Calculated properties

* Fr$_{2}$AsOF$_{5}$ (I4mm): LDA (remark: without LO-TO splitting) maximum zone-center phonon frequency (no LO-TO splitting) 865 cm⁻¹
* Re$_{2}$Nb$_{2}$S$_{7}$Te (Pm), +1.5% strain applied along the [010] axis: HISS calculated bandgap 1.08 eV
* Pb$_{4}$HgS$_{3}$Se$_{2}$ (I4/mmm): LDA mean atomic volume 25.6 Å³ per atom
* Cr3Si-type AlNb$_{3}$: PBEsol mean atomic volume 17.0 Å³ per atom
* PdY$_{8}$ (P-62m), (0001) plane strained biaxially by -1.6%: LDA density of states N(E) averaged over approximately E$_{F}$ ± 0.2 eV 1.282 states/eV per atom
* LiCaLuF6 (P3), +1.6% uniaxial strain along [1-100]: RS-DDH calculated E$_{g}$^dir 12.42 eV
* CsCl-type RuSc: PBEsol calculated bandgap 0.00 eV
* Y2MnIr4As3 (P-4m2): PBEsol (remark: not the ground state) density of states N(E) averaged over approximately E$_{F}$ ± 0.2 eV 0.479 states/eV per atom, spin polarisation in the vicinity of the Fermi level 7.70 %, maximum local spin moment 1.930 Bohr magnetons
* C$_{21}$H$_{12}$OTe$_{2}$ (P2/c): r²SCAN+rVV10 m$_{e}$* 1.96 m0
* NiPtBa$_{4}$ (C2/m): PET-OMat-S (machine-learned potential) (remark: without LO-TO splitting) maximum zone-center phonon frequency (no LO-TO splitting) 112 cm⁻¹
* AgPtF$_{6}$ (R-3), relaxed from P-1: PBEsol calculated bandgap 0.00 eV
* SnSiO$_{4}$ (F-43m): r2SCAN calculated bandgap 3.75 eV